Compound	Case	Theory	Remark	Result
amorphous SiBCN with 8% H (modelled as Si28B24N54C8H10)	reaction Si-C + NH3 → Si-NH2 + H-C of one molecule with one Si-C bond, at one 1.88 Å bond picked as typical, with the attacked Si bonded to 3 N and 1 C, and the leaving C to 1 B and 3 Si at angles of 77°, 99° and 115° to the bond	r2SCAN+rVV10	this method missed its lab check on reaction energies; the glass is a bond-switching model; this glass's gap and easiest reactions may be those of defects; counted from a lower form of the glass	ΔG_rxn (25 °C, each gas at 1 bar) 0.49 eV; ΔG_rxn (400 °C, each gas at 1 bar) 1.12 eV; ΔG_rxn (900 °C, each gas at 1 bar) 1.91 eV
single Sr atom on freestanding pristine monolayer 1T-PtSe2	-	HSE06+rVV10 on r2SCAN+rVV10 geometries	the same calculation in r2SCAN+rVV10 missed its lab check; may not be converged	saddle-point energy for passing through, measured from the free-atom limit 0.67 eV